bare m-HfO₂(1̄11) surface, surface Hf atom (bonded to 6 O; 1.4 Å below the surface's top heavy atom; one of 9 alike)
functional: HSE06 ΔSCF on r2SCAN+rVV10 geometries
remark: its lab check passed, but had no case like this; less sure for a transition metal in a compound
ΔE_B(Hf 4f7/2) relative to the substrate line: 0.12 eV